Simulation summary

tetragonal La4CuGa3 in #123 by r²SCAN => plasma frequency 3.56 eV, rms Fermi velocity 4.58 ×10⁵ m/s, resistivity times mean free path 21.1 ×10⁻¹⁶ Ω m², lowest plasma frequency 3.48 eV, highest plasma frequency 3.60 eV, resistivity times mean free path along best axis 19.7 ×10⁻¹⁶ Ω m²
orthorhombic BaCuBi2 in #63 by r²SCAN+rVV10 => plasma frequency 4.54 eV, rms Fermi velocity 8.41 ×10⁵ m/s, resistivity times mean free path 21.7 ×10⁻¹⁶ Ω m², lowest plasma frequency 1.60 eV, highest plasma frequency 6.13 eV, resistivity times mean free path along best axis 12.5 ×10⁻¹⁶ Ω m²
cubic Tl3O4 in #227 by r²SCAN => plasma frequency 3.02 eV, rms Fermi velocity 4.72 ×10⁵ m/s, resistivity times mean free path 26.9 ×10⁻¹⁶ Ω m²
tetragonal Sr2Rh4GaSb3 in #115 by r²SCAN => plasma frequency 3.47 eV, rms Fermi velocity 3.85 ×10⁵ m/s, resistivity times mean free path 17.0 ×10⁻¹⁶ Ω m², lowest plasma frequency 2.80 eV, highest plasma frequency 3.76 eV, resistivity times mean free path along best axis 14.3 ×10⁻¹⁶ Ω m²
tetragonal PrRu4B4 in #142 by r²SCAN => plasma frequency 2.34 eV, rms Fermi velocity 1.74 ×10⁵ m/s, resistivity times mean free path 16.9 ×10⁻¹⁶ Ω m², lowest plasma frequency 1.58 eV, highest plasma frequency 2.64 eV, resistivity times mean free path along best axis 13.4 ×10⁻¹⁶ Ω m²
tetragonal PtTl2 in #140 by r²SCAN => plasma frequency 4.91 eV, rms Fermi velocity 7.49 ×10⁵ m/s, resistivity times mean free path 16.8 ×10⁻¹⁶ Ω m², lowest plasma frequency 4.24 eV, highest plasma frequency 5.22 eV, resistivity times mean free path along best axis 15.1 ×10⁻¹⁶ Ω m²
orthorhombic Mg2Pt3Ga5 in #36 by r²SCAN => plasma frequency 4.05 eV, rms Fermi velocity 4.86 ×10⁵ m/s, resistivity times mean free path 16.4 ×10⁻¹⁶ Ω m², lowest plasma frequency 3.41 eV, highest plasma frequency 5.06 eV, resistivity times mean free path along best axis 11.2 ×10⁻¹⁶ Ω m²
Ba2PdAu7 in P-4m2 by r²SCAN => plasma frequency 3.21 eV, rms Fermi velocity 7.02 ×10⁵ m/s, resistivity times mean free path 35.6 ×10⁻¹⁶ Ω m², lowest plasma frequency 2.90 eV, highest plasma frequency 3.35 eV, resistivity times mean free path along best axis 34.7 ×10⁻¹⁶ Ω m²
tetragonal Mg3Au2Bi in #123 by r²SCAN => plasma frequency 7.69 eV, rms Fermi velocity 12.6 ×10⁵ m/s, resistivity times mean free path 10.8 ×10⁻¹⁶ Ω m², lowest plasma frequency 6.25 eV, highest plasma frequency 8.32 eV, resistivity times mean free path along best axis 9.60 ×10⁻¹⁶ Ω m²
tetragonal TcRh6Sn in #123 by r²SCAN => plasma frequency 4.79 eV, rms Fermi velocity 4.42 ×10⁵ m/s, resistivity times mean free path 9.87 ×10⁻¹⁶ Ω m², lowest plasma frequency 3.52 eV, highest plasma frequency 5.32 eV, resistivity times mean free path along best axis 8.00 ×10⁻¹⁶ Ω m²
orthorhombic Mg2PdAg5 in #55 by r²SCAN => plasma frequency 6.78 eV, rms Fermi velocity 10.0 ×10⁵ m/s, resistivity times mean free path 11.1 ×10⁻¹⁶ Ω m², lowest plasma frequency 6.43 eV, highest plasma frequency 7.11 eV, resistivity times mean free path along best axis 10.5 ×10⁻¹⁶ Ω m²
PdAgAu14 in Amm2 by r²SCAN => plasma frequency 6.97 eV, rms Fermi velocity 11.1 ×10⁵ m/s, resistivity times mean free path 11.8 ×10⁻¹⁶ Ω m², lowest plasma frequency 6.65 eV, highest plasma frequency 7.26 eV, resistivity times mean free path along best axis 11.0 ×10⁻¹⁶ Ω m²